Calculated properties

Q: What does HSE06 on r2SCAN geometries give for an O atom (bonded to 2 Ga and 1 Zn at 1.84 to 1.97 Å) in amorphous In-Ga-Zn oxide (In:Ga:Zn = 1:3:6) (defect-free, quenched sample 7) (remark: such values missed their lab check; a learned potential made the glass)?
A: The ¹⁷O quadrupolar coupling constant C_Q is 5.51 MHz.

Task: estimate the LAK on r2SCAN geometries result for an O atom (bonded to 1 In and 2 Ga; 2.79 Å from the defect) at interstitial H (charge -1; as a hydroxyl; nearest metals Ga at 2.4 Å, Zn at 2.5 Å, In at 2.6 Å, Zn at 2.8 Å and Zn at 2.8 Å) in a-InGaZnO (In:Ga:Zn = 1:3:2) (remark: such values missed their lab check; a learned potential made the glass; metals trap two of the electrons, and in HSE06 such forms are almost never as stable as charge +1).
Answer: ¹⁷O quadrupolar coupling constant C_Q 4.84 MHz

Task: estimate the DFT-r2SCAN result for an O atom (bonded to 2 Ga and 1 Zn; 3.06 Å from the defect) at an O vacancy (charge 0; the missing O was bonded to 2 Ga and 1 Zn; nearest metals Ga at 1.5 Å, Ga at 1.6 Å, Zn at 3.3 Å, Ga at 3.3 Å and Ga at 3.5 Å) in amorphous Ga-Zn oxide (Ga:Zn = 2:1) (remark: such values missed their lab check; a learned potential made the glass).
Answer: ¹⁷O quadrupolar coupling constant C_Q 3.58 MHz and quadrupolar asymmetry 0.55

Task: estimate the DFT-r2SCAN result for an O atom (bonded to 2 In and 1 Ga; 2.43 Å from the defect) at interstitial H (charge -1; as a hydroxyl; nearest metals Zn at 2.4 Å, In at 2.6 Å, Ga at 2.6 Å, In at 2.7 Å and In at 2.9 Å) in a-InGaZnO (In:Ga:Zn = 3:1:1) (remark: such values missed their lab check; a learned potential made the glass; metals trap two of the electrons, and in HSE06 such forms are almost never as stable as charge +1; includes a lasting rearrangement of the glass).
Answer: ¹⁷O quadrupolar coupling constant C_Q 4.98 MHz and quadrupolar asymmetry 0.21

Task: estimate the HSE06 on r2SCAN geometries result for an O atom (bonded to 1 In and 3 Zn; 3.15 Å from the defect) at interstitial H (charge -1; as a hydroxyl; nearest metals Zn at 2.3 Å, Zn at 2.5 Å, Zn at 2.5 Å, Zn at 2.5 Å and In at 2.8 Å) in amorphous In-Zn oxide (In:Zn = 1:5) (remark: such values missed their lab check; a learned potential made the glass; it may ionize in a larger cell; metals trap two of the electrons, and in HSE06 such forms are almost never as stable as charge +1; includes a lasting rearrangement of the glass).
Answer: ¹⁷O quadrupolar coupling constant C_Q 1.36 MHz

Task: estimate the HSE06 on r2SCAN geometries result for an O atom (bonded to 3 In and 1 Ga; 2.98 Å from the defect) at interstitial H (charge +1; as a hydroxyl; nearest metals Zn at 2.5 Å, In at 2.7 Å, In at 2.8 Å, In at 2.8 Å and In at 3.4 Å) in a-InGaZnO (In:Ga:Zn = 10:1:1) (remark: such values missed their lab check; a learned potential made the glass).
Answer: ¹⁷O quadrupolar coupling constant C_Q -2.60 MHz

Q: What does HSE06 on r2SCAN geometries give for an O atom (bonded to 4 Ga; 3.16 Å from the defect) at an O vacancy (charge 0; the missing O was bonded to 1 In and 2 Ga; nearest metals In at 1.6 Å, Ga at 1.7 Å, Ga at 2.4 Å, Ga at 3.2 Å and Ga at 3.7 Å) in amorphous In-Ga-O with In:Ga = 1:2 (remark: such values missed their lab check; a learned potential made the glass; the sign means little, as η is near 1)?
A: The ¹⁷O quadrupolar coupling constant C_Q is -2.66 MHz.

Task: estimate the HSE06 on r2SCAN geometries result for an O atom (bonded to 2 In and 2 Zn; 3.63 Å from the defect) at an O vacancy (charge +2; the missing O was bonded to 2 In and 2 Zn; nearest metals Zn at 1.7 Å, In at 2.2 Å, In at 2.3 Å, Zn at 2.9 Å and Zn at 3.2 Å) in amorphous In-Zn-O with In:Zn = 1:2 (remark: such values missed their lab check; a learned potential made the glass; the sign means little, as η is near 1).
Answer: ¹⁷O quadrupolar coupling constant C_Q 1.89 MHz